First-principles data

When the La–vacancy complex (La_Hf–Va_O) in zircon-type hafnium silicate (charge +2, spin 1/2, about C1 symmetry, nucleus: Hf with 8 O at 2.04 to 2.29 Å, 2.1 Å from the atom with the most spin) is calculated with PBEsol on HSE06 geometries (remark: the defect's images may have set the spin's place; the isotropic part lacks core polarization), the isotropic ¹⁷⁷Hf hyperfine coupling a is -12.4 MHz and the axial ¹⁷⁷Hf hyperfine coupling b (A∥ = a + 2b) is -0.45 MHz. We ran PBEsol ΔSCF on r²SCAN+rVV10 geometries on a C atom (in C5O5W; bonded to O and W; one of 3 alike) of the adsorbed product of the step W(CO)6 → W(CO)5* + CO* on bare (111)-oriented copper surface (coverage 1.14 per nm²) (remark: its lab check passed, but had no case like this; the product may have lower forms) and found that its core-level C 1s binding energy (from the Fermi level, calibrated to one measured line) is 286.04 eV. When near-interface O vacancy in HfO2/GaAs(110) (4.2 Å into the amorphous HfO2 from interface 1, the upper (110) face of GaAs against HfO2, at a site bonded to 4 Hf) is calculated with HISS (remark: one site in one model; one charge is only metastable; the defect moves or rebonds away from this site; not converged with the cell's size; a lower structure may be missing; the same calculation in HSE06 missed its lab check), the transition level above valence band of GaAs (+2/+1) is 2.95 eV. When the reaction Ir(hfac)(CO)2* + H* → Ir(CO)2* + Hhfac* on Ir(211) precovered with 5.5 H per nm² (1.82 nm² cell, Hhfac: hexafluoroacetylacetone (enol), hfac: hexafluoroacetylacetonate) is calculated with harmonic transition-state theory on r²SCAN+rVV10//rev-vdW-DF2 (remark: the same calculation in rev-vdW-DF2 missed its lab check on clean surfaces' barriers; may be too fast, as any rise to the separated fragments isn't counted), the log10 of the forward rate constant in s⁻¹ (200 °C, per site at unit coverages) is 3.8, the log10 of the forward rate constant in s⁻¹ (300 °C, per site at unit coverages) is 5.5 and the log10 of the forward rate constant in s⁻¹ (400 °C, per site at unit coverages) is 6.6. We ran RPBE//r²SCAN+rVV10 on the reaction Zr* + 4 F* + CH3CN(g) → Zr vacancy + ZrF4(CH3CN)(g) at a top Zr atom (originally bonded to 6 F; already out on the surface, 6.4 Å from its lattice site) on fluorinated monoclinic ZrO2(-111), with 18.0 F per nm² (in a rebuilt form of the surface, 1.33 nm² cell) (remark: not checked against measurements; the surface has many rebuilt forms, and lower ones may exist; the surface is metastable, as it has a lower form) and found that its overall reaction energy per atom removed is 0.43 eV. When the ligand transfer F* + BBr3 → Br* + BFBr2, which hands Br to a top Zr atom (originally bonded to 5 F and 3 O) on fluorine-terminated m-ZrO2(-111) with a F surface density of 18.0 nm⁻² (1.33 nm² cell) is calculated with r²SCAN+rVV10 (remark: not checked against measurements; includes a rearrangement after desorption; the starting site has a lower form; the surface is metastable, as it has a lower form), the desorption energy of the gaseous product is -0.11 eV. We ran RPBE//r²SCAN+rVV10 on the removal of one surface atom as NH3(g) on β-Si3N4(10-10) with 4.5 NH2 and 4.5 NH per nm², after adsorbing 0.8 HF per nm² (1.32 nm² cell) (remark: not checked against measurements; an upper bound) and found that its removal energy (at the easiest site found, with any ligands taken from the surface) is 0.11 eV. We ran harmonic transition-state theory on r²SCAN+rVV10//rev-vdW-DF2 on the reaction NiN* → Ni* + N* on Al-terminated NiAl(100) (remark: the same calculation in rev-vdW-DF2 missed its lab check on barriers) and found that its log10 of the forward rate constant in s⁻¹ (200 °C) is 10.5, its log10 of the forward rate constant in s⁻¹ (300 °C) is 10.9, its log10 of the forward rate constant in s⁻¹ (400 °C) is 11.2 and its log10 of the backward rate constant in s⁻¹ (300 °C, per site at unit coverages) is 2.2. We ran PBEsol ΔSCF on r²SCAN+rVV10 geometries on an N atom (bonded to 2 C and Hf; one of 3 alike) of intact adsorbed Hf(NEtMe)4 on amorphous SiO2 with 4.1 F per nm² (coverage 0.69 per nm²) (remark: not checked against measurements; one small patch, and a learned potential made the glass; the surface is metastable, as it has a lower form) and found that its core-level N 1s binding-energy shift (relative to N bonded to 2 C and Hf in gaseous Hf(NEtMe)4) is 0.58 eV. When fluorine displaced off-center from the aluminum lattice site in Ni2Al3 (P-3m1) (the 1a Al site) is calculated with r2SCAN meta-GGA (remark: not checked against measurements; a lower pair with a displaced host atom isn't counted; only metastable, as the same atoms are lower as a pair), the formation energy relative to that of F's most stable site (extreme Ni-rich limit, where a native defect costs no energy) is 2.89 eV. We ran PBEsol on HSE06 geometries on the Sc–vacancy complex (Sc_Al–Va_N) in 2H-aluminum nitride (charge +2, spin 1/2, about Cs symmetry, nucleus: Al with 4 N at 1.86 to 1.91 Å, 6.17 Å from the atom with the most spin, mean of 2 alike) (remark: the isotropic part lacks core polarization) and found that its isotropic ²⁷Al hyperfine coupling a is 6.61 MHz and its axial ²⁷Al hyperfine coupling b (A∥ = a + 2b) is 0.59 MHz. We ran r²SCAN on r²SCAN+rVV10 geometries on a surface Hf atom (bonded to 6 O, and to Cl of the adsorbate; 1.1 Å below the adsorbate-free surface's top heavy atom) beside the adsorbed product of the step O-H* + AlMe2Cl → O-AlMeCl* + CH4 on hydroxylated m-HfO2(001) at a bridging OH coverage of 7.6 nm⁻² (coverage 0.95 per nm²) (remark: the product may have lower forms) and found that its Bader charge of Hf (ground state) is 2.63 e and its Bader charge of Hf (with the core hole, counting its charge) is 2.77 e. When a 180° domain wall lying on (11-20) in R3c LiNbO3 (the Y wall, at -2% biaxial strain across the polar axis) is calculated with DFT (PBEsol), the wall width 2ξ of a tanh profile is 2.5 Å. When Ce-doped m-HfO2 (P21/c), 12.5 cat% Ce (clamped to the polar phase's (001) plane at -2% biaxial strain, in its own lowest orientation, one quasi-random Hf28Ce4O64 cell) is calculated with r²SCAN+rVV10 (remark: not checked against measurements; the monoclinic phase is strongly distorted), the mean static permittivity (at fixed strain) is 19.9, the static permittivity normal to the film (at fixed strain, with its long axis along the film's normal and its twofold axis in the film's plane) is 17.7, the mean optical permittivity is 4.84, the lowest principal static permittivity (at fixed strain) is 17.3, the middle principal static permittivity (at fixed strain) is 18.7 and the highest principal static permittivity (at fixed strain) is 23.7. We ran r²SCAN+rVV10 on an O atom (bonded to C and Si, and to Ti of the surface; O-C 1.42 Å, O-Si 1.78 Å, O-surface Ti 2.10 Å; one of 2 alike) of intact adsorbed Si(OEt)4 on bare TiN(100) (coverage 0.86 per nm²) and found that its height above the adsorbate-free surface's top heavy atom is 2.0 Å. We ran ωB97X-D3(BJ) on the gas-phase oxidative addition Ir(hfac)(CO) + HI → IrH(hfac)I(CO) (hfac: hexafluoroacetylacetonate) and found that its reaction entropy at 298 K and 1 bar is -148.8 J/(mol K) and its zero-point contribution to the reaction enthalpy is 10.2 kJ/mol. We ran BEEF-vdW on rescaled rev-vdW-DF2 geometries on atomic F on the Mo(100) surface (1.3 F atoms/nm², most stable site) (remark: the same calculation in rev-vdW-DF2 missed its lab check on pure metals) and found that its adsorption energy (F taken from gaseous HF minus ½ H2, negative if exothermic) is -1.66 eV. When a Si atom (bonded to 2 O at 1.62 to 1.74 Å and 2 C at 1.86 to 1.88 Å; 1.9 Å from the defect's centre; 0.7 Å into the 4H-SiC from the interface) at a C vacancy (charge 0; 0.8 Å into the 4H-SiC from the interface) in a stack of SiO2 on 4H-SiC(11-20) is calculated with PBEsol ΔSCF on HSE06 geometries (remark: atoms' shifts narrowly missed their lab check; one small model of the interface; atoms move off their sites; the frozen core made Si's shifts 12% too large in test molecules), the core-level Si 2p binding-energy shift (relative to the mean line inside the 4H-SiC without the defect) is 1.45 eV, the initial-state part of the Si 2p shift (relative to the mean line inside the 4H-SiC without the defect) is 0.99 eV and the final-state (screening) part of the Si 2p shift (relative to the mean line inside the 4H-SiC without the defect) is 0.46 eV. We ran LAK on r²SCAN geometries on an O atom (bonded to 4 In at 2.13 to 2.36 Å) in amorphous In2O3 (defect-free, quenched sample 5) (remark: such values missed their lab check; a learned potential made the glass) and found that its quadrupole coupling C_Q of ¹⁷O is 1.79 MHz. When an O atom (bonded to 1 In and 2 Ga; 3.10 Å from the defect) at an O vacancy (charge +2; the missing O was bonded to 1 In and 2 Ga; nearest metals Ga at 1.7 Å, Ga at 2.3 Å, In at 2.5 Å, Ga at 3.0 Å and Ga at 3.2 Å) in non-crystalline In-Ga oxide of metal composition In:Ga = 1:5 is calculated with r2SCAN meta-GGA (remark: such values missed their lab check; a learned potential made the glass; the sign means little, as η is near 1), the quadrupole coupling C_Q of ¹⁷O is 4.20 MHz and the field-gradient asymmetry η is 0.91. When the band of the antisymmetric Ge-Si stretch of SiH bonded to two Ge and Si (mixed with the motion of the slab's own bonds; one mode per cell) at the reacting site after the step SiH2* → SiH* + H* (bridging neighbouring atoms of two dimers in one row (Ge and Ge)) on otherwise clean Si(001)-2×1 with a top layer of Ge (2.4 nm² cell) is calculated with DFT (PBEsol) (remark: not checked against measurements; the product may have lower forms; rough, from few k-points), the infrared intensity (per cell, summed over both in-plane directions) is 98 km/mol. When C on O's site next to Sn on Ga's site in β-Ga2O3 (C2/m) (in its lowest form at each charge) is calculated with HSE06 hybrid DFT (remark: not checked against measurements), the change in formation energy at a hydrostatic volume change of -1.5% (charge -1, Fermi level at the valence band top) is 282 meV, the change in formation energy at a hydrostatic volume change of +1.5% (charge -1, Fermi level at the valence band top) is -277 meV, the change in formation energy at -2% biaxial strain in the (001) plane (charge -1, Fermi level at the valence band top) is 576 meV, the change in formation energy at +2% biaxial strain in the (001) plane (charge -1, Fermi level at the valence band top) is -654 meV, the change in formation energy at -1% strain under uniaxial stress along [100] (charge -1, Fermi level at the valence band top) is 81 meV and the change in formation energy at +1% strain under uniaxial stress along [100] (charge -1, Fermi level at the valence band top) is -81 meV. We ran DFT (PBEsol) on Co at the In position (Co_In) in indium gallium zinc oxide (R3m) (ordered model, charge +1, 1 unpaired electron) (remark: its small supercell probably lowers the symmetry; sensitive to a small gap between the defect's levels) and found that its stretching force constant between Co and O (the 4 nearest O) is 3.6 eV/Å², its stretching force constant between Co and O (the 5th nearest O) is 2.7 eV/Å² and its stretching force constant between Co and O (the 6th nearest O) is 3.2 eV/Å². We ran rev-vdW-DF2 on TiBr4* + H* → TiBr3* + HBr* on Al3Ti(110) (Al termination, precovered with 17.1 H per nm²) (1.4 nm² cell) (remark: this method missed its lab check on clean surfaces' barriers; the barrier may be too high, as the path starts above the reactants' lowest state; the layer rearranges into a higher form than its reference, and a lower one may exist; the search may have missed a lower arrangement of the layer; it binds differently on the clean surface; the clean surface's value is doubtful) and found that its energy of the transition state less that on the clean surface, both relative to the gas is 1.91 eV. When Se on Si's site with added H near the interface of SiO2 on Si(001) (3.7 Å into the Si from interface 1) is calculated with r2SCAN meta-GGA (remark: one site in one model; not checked against measurements), the binding energy (positive if bound) relative to a free H atom (charge +1 before and after) is 2.67 eV, the binding energy (positive if bound) relative to a free H atom (charge 0 before and after) is 2.45 eV, the binding energy (positive if bound) relative to a free H atom (Fermi level at the VBM of Si) is 2.64 eV, the binding energy (positive if bound) relative to a free H atom (Fermi level at mid-gap of Si) is 2.67 eV and the binding energy (positive if bound) relative to a free H atom (Fermi level at the CBM of Si) is 2.56 eV. We ran HSE06 on r²SCAN geometries on AlN (P63mc) with Sn on 6.25% of the Al sites (3.0×10²¹ cm⁻³) (periodic array of neutral dopants, at the undoped r2SCAN lattice, no spin-orbit coupling) (remark: not checked against measurements) and found that its theoretical mean energy of the minority-spin impurity band in the gap (above the valence band edge) is 5.51 eV, its theoretical bottom of the minority-spin impurity band in the gap (above the valence band edge) is 4.68 eV, its theoretical top of the minority-spin impurity band in the gap (above the valence band edge) is 5.90 eV, its filling of the minority-spin impurity band in the gap is 0.0 %, its share on Sn of the minority-spin impurity band in the gap is 31 % and its share on Sn's neighbors of the minority-spin impurity band in the gap is 50 %. When the reaction Al(iPr-amd)I2* → Al(iPr-amd)I* + I* on Al/Cu-terminated η2-CuAl(001) (axes b < c < a) (iPr-amd: N,N'-diisopropylacetamidinate) is calculated with harmonic transition-state theory on RPBE//rev-vdW-DF2 (remark: no saddle, as the path falls straight to the products), the log10 of the forward rate constant in s⁻¹ (200 °C) is 12.0, the log10 of the forward rate constant in s⁻¹ (300 °C) is 12.1, the log10 of the forward rate constant in s⁻¹ (400 °C) is 12.1, the log10 of the backward rate constant in s⁻¹ (300 °C, per site at unit coverages) is 11.7 and the log10 of the reaction probability per collision from the gas (300 °C) is -9.0. When a shorted capacitor of wurtzite Al0.67Sc0.33N (0001) between Mo(110) electrodes (8 cation planes thick, ordered alloy with zigzag chains of the rarer cation, bcc Mo strained to fit the film, abrupt single-domain model, with Ta in place of the metal of the electrode's first plane at its top interface, polarized away from the top interface) is calculated with PBEsol with a finer k-mesh on r²SCAN+rVV10 geometries (remark: the same calculation in HSE06 missed its lab check), the electron barrier (interface that the polarization points away from) is 0.56 eV, the electron barrier (interface that the polarization points toward) is 1.20 eV, the hole barrier (interface that the polarization points away from) is 2.32 eV and the hole barrier (interface that the polarization points toward) is 1.68 eV. When the Ni interstitial (Ni_i) in monoclinic arsenic triselenide (with the pure elements as reservoirs) is calculated with r²SCAN+rVV10 with HSE06 band edges (remark: a lower state may be missing; not checked against measurements), the formation energy with Fermi level in mid gap is 0.25 eV and the most stable charge with Fermi level in mid gap is 0.00 e. When the H-transfer step from adsorbed SiH2OH to the Ru(10-11) surface, SiH2OH* → SiHOH* + H* is calculated with r²SCAN+rVV10//rev-vdW-DF2 (remark: the same calculation in rev-vdW-DF2 missed its lab check), the activation barrier from the adsorbed reactant is 0.01 eV. We ran r2SCAN meta-GGA on Zn at the Si position (Zn_Si) in trinickel silicide (Pm-3m) (rich limits set by the pure elements or spontaneous vacancies, ignoring other compounds) (remark: not checked against measurements) and found that its solution energy (Ni-rich, Zn from bulk Zn) is -0.47 eV and its solution energy (Si-rich, Zn from bulk Zn) is 1.27 eV. We ran DFT (PBEsol) on (Si, Ce)-codoped t-HfO2 (P42/nmc) with dopants on 3.12% and 3.12% of cation sites, respectively (stress-free, one quasi-random Hf30SiCeO64 cell) (remark: the same calculation in r2SCAN+rVV10 missed its lab check; the tetragonal cell is distorted, and is tetragonal only on average) and found that its mean static permittivity (at fixed strain) is 28.5, its lowest principal static permittivity (at fixed strain) is 20.0, its middle principal static permittivity (at fixed strain) is 30.0 and its highest principal static permittivity (at fixed strain) is 35.5.